WC gives LaCo2Ge2 (I4/mmm, no. 139) (at the lattice parameters of LaAu2Ge2) a density of states within about 0.2 eV of the Fermi level of 0.782 states/eV per atom, a spin polarisation near the Fermi level of 15.05 % and a largest spin moment on one atom of 0.813 μB.

r2SCAN+rVV10 gives Fe3Co4Ge (P4/mmm) (at 8 GPa) a net moment of 1.9 μB/atom.

DFT-r2SCAN predicts that InGaAl2N4 (R-3m, no. 166) (P = 5 GPa) has a volume of 9 Å³/atom.

SCAN predicts that Ti2Au (I4/mmm, no. 139) has a volume of 17 Å³/atom.

PET-OMAD-S (machine-learned potential) gives Mo2ZnC (P-6m2, no. 187) a lowest optical phonon at the zone centre (negative if imaginary) of 112.4 cm⁻¹.

SevenNet-0 (machine-learned potential) predicts that PtLiAgSb (F-43m, no. 216) has an elastic constant C11 of 79.48 GPa, an elastic constant C12 of 91.22 GPa and an elastic constant C44 of 25.97 GPa.

DFT (LDA) gives ilmenite-type MgGeO3 (R-3) (remark: doubtful: it includes the strain energy of another functional's geometry) an energy of formation of -2.5 eV/atom. In the lab, MgGeO3 (phase not stated) shows a formation enthalpy of -1208.3 kJ/mol (298 K).

DFT-r2SCAN predicts that K2Na2Mg3ZnP4 (Fmm2) has an energy of formation of -0.7 eV/atom.